| crystal | symmetry | case | method | remark | result |
|---|---|---|---|---|---|
| hexagonal TiIr3(10-10) surface | No. 194 | 9.5 Å film | r2SCAN+SOC | - | vacuum work function 4.4 eV |
| orthorhombic MoPd7 | No. 69 | Zn-on-Pd substitution (next to 2 Mo and 10 Pd), 1 in 28 | r2SCAN+SOC | doubtful: it includes the strain energy of another functional's geometry | substitution energy E_sub -0.5 eV |
| trigonal YCuS2(11-20) surface | No. 156 | 5.8 Å film | GGA-PBEsol | - | valence band maximum below the vacuum level 4.5 eV |
| rhombohedral Pt2NiSi4 | No. 166 | - | WC | doubtful: it includes the strain energy of another functional's geometry | E_f -0.5 eV atom⁻¹ |
| hexagonal Mo4GaGeC2(11-20) surface | No. 187 | 7.7 Å film | DFT-LDA | doubtful: it includes the strain energy of another functional's geometry | specific surface energy 2.6 J/m2 |
| monoclinic Ti6N5 | No. 12 | neutral vacancy on the N sublattice (site 2 of 3), 33-atom cell | r²SCAN | - | density of states within about 0.4 eV of the Fermi energy 0.448 states/eV per atom |
| orthorhombic SrCoO2Br | No. 63 | Te-on-Br substitution, 1 in 6 | r²SCAN | - | substitution energy E_sub 2.8 eV |
| Au7Ag6 | R-3m | - | GGA-PBEsol | - | lowest zone-centre optic mode frequency (negative when imaginary) 11.68 cm^-1 |
| Rh5Pt7 | C2/m | Ir substituting for Pt (next to 6 Pt and 6 Rh), 1 in 21 | r²SCAN | - | lattice parameter a 11.65 Å; length of lattice vector b 3.867 Å; c-axis lattice parameter 8.700 Å; average distance from the dopant site to its 12 nearest neighbors 2.724 Å; lattice volume change on a per-atom basis -0.217 % |
| hexagonal MoPt3Pd3(0001) surface | No. 176 | 11.2 Å film | vdW-DF-cx | doubtful: it includes the strain energy of another functional's geometry | specific surface energy 2.2 J/m2 |
| orthorhombic Ru2PtAl3 | No. 65 | - | GGA-PBEsol | - | lowest zone-centre optic mode frequency (negative when imaginary) 111.7 cm^-1 |
| monoclinic Bi3SbTe6 | No. 11 | Zr-on-Bi substitution (site 2 of 3), 1 in 12 | DFT-LDA | - | calculated width of the largest electronic gap close to EF 0.493 eV; calculated occupied-unoccupied gap 0.000 eV |
| rhombohedral ordered Ga0.8Al0.2As0.8Sb0.2 | No. 160 | neutral vacancy on the Ga sublattice (site 1 of 4), 30-atom cell | HSE | - | calculated width of the largest electronic gap close to EF 0.226 eV; calculated occupied-unoccupied gap 0.000 eV |
| rhombohedral PbSnSe2 | No. 166 | Cl-on-Se substitution (next to 6 Pb), 1 in 16 | SCAN+rVV10 | doubtful: it includes the strain energy of another functional's geometry | substitution energy E_sub -0.3 eV |
| Cs2AgFeCl6 double perovskite | - | - | HSEsol | not the ground state | net spin moment 0.5 μB per atom |
| orthorhombic InGaSe3 | No. 36 | 2D form, 1 layer | DFT-LDA | - | valence band maximum below the vacuum level 6.1 eV |